DFT results

Within GGA-PBE, Y3In2Ga3 [P-6m2] is found to have an E_f of -0.31 eV/atom.
Al2AsSb [P-4m2] was studied in SevenNet-0+D3(BJ) (machine-learned potential), where its E_f equals -0.25 eV/atom.